Computed values

- IrBaAs2 in Cmcm, (100) surface, slab thickness = 11.5 Å: HSE12 work function 3.39 eV
- Y5S6 in C2/m, (010) surface, slab thickness = 17.3 Å: DFT-LDA work function 3.25 eV
- ZrAuGa in Pnma, (010) surface, 8.0 Å film: DFT (r2SCAN) work function 4.23 eV
- layered MoLiO2 in R-3m, (10-10) surface, slab thickness = 4.8 Å: DFT (PBEsol) work function 3.53 eV
- Cu2NiCo in R-3m, (11-20) surface, slab thickness = 7.4 Å: DFT (PBEsol) work function 4.51 eV
- Mo2TiZr3N6 in C2/m, (100) surface, slab thickness = 15.5 Å: HSE03 work function 3.95 eV
- RhIr2Mg6, thin film exposing the (0001) face, approximately 8 Å thick, indexed in the ordered unit cell, with In on the outermost Mg sites: hybrid DFT (HSE06) (remark: doubtful) work function 3.46 eV
- Al2Cu2Ni in Cm, (010) surface, slab thickness = 3.5 Å: HISS work function 4.23 eV
- NbTaGe4 in C2/m, (010) surface, slab thickness = 10.1 Å: DFT (PBEsol) work function 4.53 eV
- Ga2ZnV in I-4m2, (100) surface, slab thickness = 3.6 Å: hybrid DFT (HSE06) (remark: doubtful: the cells may be in different spin or electronic states, so their differences needn't come from the stated change) work function 4.15 eV
- Ti2Rh3 in I4/mmm, (001) surface, 7.5 Å film: r2SCAN+rVV10 work function 4.46 eV
- Hf2TiS5Se, Sb substituting for Hf (next to 6 S) in a sheet, 25% Sb: LAK work function 5.97 eV
- In6N3PAs2 in P31m, (10-10) surface, 17.3 Å film: DFT (PBEsol) work function 4.52 eV
- Ga2InSb3 in C222_1, (010) surface, slab thickness = 9.4 Å: PBEsol+D3(BJ) (remark: doubtful: the cells may differ in a second way, such as a distortion that only some of them made, so their differences needn't come from the stated change) work function 4.17 eV
- Pt5Cr in P4/mmm, (110) surface, slab thickness = 7.7 Å: DFT (r2SCAN) work function 5.25 eV
- ZnRh5W4 in P4/mmm, (101) surface, slab thickness = 8.2 Å: hybrid DFT (HSE06) work function 4.21 eV
- CuAu2 in I4/mmm, (001) surface, slab thickness = 16.5 Å: r2SCAN+SOC work function 5.00 eV
- CsBH4, (001) film, about 14 Å thick (on the ordered crystal's own axes), with Br for the outermost H: PBEsol+D3(BJ) work function 2.26 eV
- GaPtZr4 in P4/mcc, (101) surface, slab thickness = 6.3 Å: DFT (r2SCAN) work function 3.70 eV
- AgSbSe3 in C2/m, (100) surface, 20.4 Å film: r2SCAN+SOC work function 5.38 eV
- IrCaP, thin film exposing the (100) face, ca. 8 Å thick, in the ordered crystal's own setting: DFT-LDA work function 3.56 eV
- HfZr2Ag, (110) film, about 9 Å thick, with Ti for the outermost Zr: DFT (r2SCAN) work function 3.67 eV
- HfNb2Sn in P21/m, (010) surface, 7.2 Å film: SCAN+rVV10 work function 3.97 eV
- TiPSe, thin film exposing the (001) face, ca. 12 Å thick, in the ordered crystal's own setting: DFT (r2SCAN) work function 5.29 eV